| Compound | Symmetry | Theory | Magnetization M [μ_B/atom] |
|---|---|---|---|
| trigonal PbZn4Te5 | P3m1, No. 156 | r2SCAN | 0.00 |